First-principles data

r2SCAN+rVV10 run on C₆H₉NO₄ (P2₁2₁2₁) finished: number of electrons in occupied 2p states per C atom = 2.5, VBM-referenced center of mass of the occupied C 2p partial DOS = -5.48 eV, number of electrons in occupied 1s states per H atom = 0.6, VBM-referenced center of mass of the occupied H 1s partial DOS = -5.61 eV, number of electrons in occupied 2p states per O atom = 4.6, VBM-referenced center of mass of the occupied O 2p partial DOS = -3.55 eV
r2SCAN+rVV10 run on SrTlTeI (R3m) finished: number of electrons in occupied 6s states per Tl atom = 1.9, VBM-referenced center of mass of the occupied Tl 6s partial DOS = -4.45 eV, number of electrons in occupied 6p states per Tl atom = 1.1, number of electrons in occupied 5s states per Te atom = 1.8, VBM-referenced center of mass of the occupied Te 5s partial DOS = -9.83 eV, number of electrons in occupied 5p states per Te atom = 4.9
DFT (r2SCAN) run on Ba3Bi2WO9 (P-3c1) finished: number of electrons in occupied 5p states per Ba atom = 5.9, VBM-referenced center of mass of the occupied Ba 5p partial DOS = -12.13 eV, number of electrons in occupied 6s states per Bi atom = 1.7, VBM-referenced center of mass of the occupied Bi 6s partial DOS = -8.64 eV, number of electrons in occupied 6p states per Bi atom = 1.3, VBM-referenced center of mass of the occupied Bi 6p partial DOS = -4.56 eV
DFT (r2SCAN) run on Ta₃SnS₆ (P6₃/mcm) finished: number of electrons in occupied 5s states per Sn atom = 1.9, tin 5s band centre (filled states only, Fermi level at zero) = -5.99 eV, number of electrons in occupied 5p states per Sn atom = 1.5, number of electrons in occupied 5d states per Ta atom = 4.0, number of electrons in occupied 3p states per S atom = 4.5, sulfur 3p band centre (filled states only, Fermi level at zero) = -3.97 eV
DFT (r2SCAN) run on GaRhNiZr (I-4m2) finished: number of electrons in occupied 4d states per Zr atom = 3.1, zirconium 4d band centre (filled states only, Fermi level at zero) = -3.08 eV, number of electrons in occupied 3d states per Ni atom = 8.8, nickel 3d band centre (filled states only, Fermi level at zero) = -2.25 eV, number of electrons in occupied 4d states per Rh atom = 8.3, rhodium 4d band centre (filled states only, Fermi level at zero) = -3.13 eV
DFT (r2SCAN) run on VTe₄O₁₂ (P1) finished: number of electrons in occupied 3d states per V atom = 3.0, VBM-referenced center of mass of the occupied V 3d partial DOS = -3.44 eV, number of electrons in occupied 5s states per Te atom = 1.1, VBM-referenced center of mass of the occupied Te 5s partial DOS = -9.70 eV, number of electrons in occupied 5p states per Te atom = 1.5, VBM-referenced center of mass of the occupied Te 5p partial DOS = -6.30 eV
DFT (r2SCAN) run on Pu2RuAg (P4/mmm) finished: number of electrons in occupied 4d states per Ag atom = 9.7, silver 4d band centre (filled states only, Fermi level at zero) = -5.03 eV
DFT (r2SCAN) run on La2MnRu2 (Immm) finished: number of electrons in occupied 4d states per Ru atom = 7.5, ruthenium 4d band centre (filled states only, Fermi level at zero) = -1.77 eV
DFT (r2SCAN) run on Sc₅CAs₂ (Pbam) finished: number of electrons in occupied 4p states per As atom = 4.1, arsenic 4p band centre (filled states only, Fermi level at zero) = -3.70 eV
r2SCAN+rVV10 run on AgC₄O₂Br₂ (P2₁/c) finished: number of electrons in occupied 4p states per Br atom = 4.9, VBM-referenced center of mass of the occupied Br 4p partial DOS = -3.07 eV
DFT (r2SCAN) run on IrPtGe4 (I41/amd) finished: number of electrons in occupied 4p states per Ge atom = 2.5, germanium 4p band centre (filled states only, Fermi level at zero) = -4.34 eV
r2SCAN+U run on Ru₂CuCsO₈ (R-3) finished: number of electrons in occupied 2p states per O atom = 4.7, oxygen 2p band centre (filled states only, Fermi level at zero) = -4.41 eV